First-principles data

formula & space group & method & result \\
\hline
Zn4TeS2Se & Pm & DFT (PBEsol) & average distance from S to its 4 nearest neighbors 2.371 Å; average distance from Te to its 4 nearest neighbors 2.552 Å \\
Cu4SeSO10 & Cm & DFT (PBE) & average distance from S to its 4 nearest neighbors 1.503 Å; average distance from Se to its 4 nearest neighbors 1.684 Å \\